DFT results

| compound | symmetry | system | method | remark | magnetic moment per atom [μ_B/atom] |
|---|---|---|---|---|---|
| (110)-oriented Rb2NaRuF6 surface | Fm-3m, No. 225 | 9.0 Å film | r2SCAN+D3(BJ) | - | 0.1 |
| (10-10)-oriented Mn2Fe3Al4 surface | P-3m1, No. 164 | 3.5 Å film | r²SCAN | - | 1.7 |
| (101)-oriented Fe3B2 surface | P4/mbm, No. 127 | 3.8 Å film | r²SCAN | - | 1.6 |
| manganese gallate (MnGa2O4) | C2/m, No. 12 | (110) face, 8.6 Å film | GGA-PBEsol | not the ground state | 0.7 |